Calculated properties

beta-Si₃N₄, Ge_Si–Ge_Si pair, net spin 0 μB at charge 0 and 1 μB at charge -1
functional: HISS
remark: one charge is never the lowest (negative U); the pair isn't bound at some charges; this method missed its lab check
acceptor ionization energy (−1/0): 6.26 eV
(−1/0) charge transition level below the CBM: 0.37 eV

zinc-blende GaAs, As_Ga–C_As pair, in its lowest form at each charge
functional: HSE06 hybrid DFT
E_f(strained) − E_f(unstrained) for q = -1 at EF = E_VBM, hydrostatic ΔV/V0 = -1.5%: -119 meV
E_f(strained) − E_f(unstrained) for q = -1 at EF = E_VBM, hydrostatic ΔV/V0 = +1.5%: 112 meV
formation energy relative to the unstrained crystal at -2% biaxial strain in the (001) plane, most stable orientation, defect charge -1, Fermi energy at the valence band edge: -304 meV
formation energy relative to the unstrained crystal at +2% biaxial strain in the (001) plane, most stable orientation, defect charge -1, Fermi energy at the valence band edge: -12 meV
ΔE_form (-1% strain, uniaxial stress ∥ [110], q = -1, EF at VBM, most stable orientation): -119 meV
ΔE_form (+1% strain, uniaxial stress ∥ [110], q = -1, EF at VBM, most stable orientation): -26 meV

the reactant complex of the gas-phase ligand exchange AlHF2 + BH3 → AlH2F + BH2F, singlet
functional: ωB97X-D3(BJ)
B–F separation for the bond created by the reaction: 3.26 Å
B-F MBO (bond formed on reaction): 0.00

β-Ga2O3 (C2/m), Al on Ga's site next to Li on Ga's site, charge -1, spin 1/2, on the Ga site with 4 O at a mean 1.84 Å and the Ga site with 6 O at a mean 2.00 Å, about C1 symmetry, nucleus: Ga with 6 O at 1.93 to 2.09 Å, 2.01 Å from the atom with the most spin
functional: PBEsol on HSE06 geometries
nuclear quadrupole coupling constant (NQCC) of gallium-69: 10.9 MHz
Voronoi spin population of the atom: -0.005 electrons